Simulation summary

compound, space group, system, theory, remark, "E_saddle,max − E_sub [eV]"
hexagonal Ti, P6₃/mmc, copper hopping between interstitial positions, optB86b-vdW on r2SCAN geometries, the same calculation in r2SCAN missed its lab check, 2.06